[r²SCAN] SiC in P63mc, interstitial B at the Si core of the Frank partial of vacancy type, 4H polytype, Burgers vector 1/4[0001], line along ⟨11-20⟩, fault plane (0001), lowest core structure found, one defect per 12.3 Å of line: distance from B to its nearest atom (at the core, charge +1) = 1.65 Å, Löwdin charge of B (at the core, charge +1) = -0.43 e, distance of its best site from the core's centre (charge +1) = 2.5 Å, excess Voronoi volume of its best site in the clean core (charge +1) = 4.9 %